DFT results

We ran PBEsol on S-substituted polar orthorhombic HfO2 (Pca2_1) with S on 3.12% of the anion sites (stress-free, Hf32O62S2 cell, single domain, axis 1 the long one and 3 along the polarization as counted from fluorite) (remark: not checked against measurements) and found that its piezoelectric stress constant e33 is -1.45 C m⁻², its piezoelectric stress constant e31 is -1.34 C m⁻², its piezoelectric stress constant e32 is -1.41 C m⁻², its piezoelectric stress constant e15 is -0.19 C m⁻² and its piezoelectric stress constant e24 is 0.70 C m⁻².

When the V_Ni–Cl complex in trinickel silicide (Pm-3m, No. 221) (Cl next to 4 Ni and 4 Si) is calculated with r²SCAN, the Cl Bader charge is -0.58 e and the QTAIM atomic basin volume of Cl is 13.2 Å^3.

We ran RPBE//rev-vdW-DF2 on CH3CH2I* → CH3CHI* + H* on Mo(110) precovered with 8.9 Cl/nm² (1.12 nm² cell) (remark: the layer rearranges into a higher form than its reference, and a lower one may exist; the reactant is unbound in this method, so this means little) and found that its activation energy from the adsorbed reactant is 3.01 eV.

When HfO2 (Pca2₁) doped with Sn at 6.25% of the cation sublattice (clamped to the polar phase's (001) plane at -2% biaxial strain, in its own lowest orientation, one quasi-random Hf30Sn2O64 cell) is calculated with HSE06 on r2SCAN+rVV10 geometries (remark: not checked against measurements), the E_HOMO − E_HOMO(polar Pca2_1 film), anion-aligned is -0.06 eV and the conduction-band-minimum shift from the polar Pca21 film's value, anion-aligned is -0.16 eV.

When the reaction Ti(cyclo[CCHCHCHCH])* → Ti* + cyclo[CCHCHCHCH]* on Si/Ti-terminated Ti5Si3(0001) is calculated with optB88-vdW//rev-vdW-DF2 (remark: this method puts whole depositions too far uphill; the program warned about an electronic state), the reaction energy with each species adsorbed separately is 0.36 eV.

When an interstitial titanium atom in diamond cubic silicon (Fd-3m, No. 227) (charge 0, spin 1, about C3v symmetry, nucleus: Si with 4 Si at 2.34 to 2.35 Å, 4.52 Å from the atom with the most spin, mean of 6 alike) is calculated with DD-PBE0 on HSE06 geometries (remark: the ground state is unsure; the isotropic part lacks core polarization), the isotropic ²⁹Si hyperfine parameter A_iso is -7.21 MHz and the A_dip(²⁹Si) (A∥ = A_iso + 2A_dip) is -0.14 MHz.

We ran r²SCAN on the V_Si–C complex in niobium disilicide (P6222, No. 180) (C next to 3 Si) and found that its C Bader charge is -2.39 e and its QTAIM atomic basin volume of C is 14.8 Å^3.

We ran harmonic transition-state theory on r2SCAN+rVV10//rev-vdW-DF2 on the reaction Hf(HF)NF3* → HfNF3* + HF* on Hf/N-terminated HfN(100) (remark: the same calculation in rev-vdW-DF2 missed its lab check on barriers; freeing the products takes more than this barrier; a reactant or product has no intact minimum) and found that its log10 of the forward rate constant in s⁻¹ at 200 °C is 7.0, its log10 of the forward rate constant in s⁻¹ at 300 °C is 8.1 and its log10 of the forward rate constant in s⁻¹ at 400 °C is 8.8.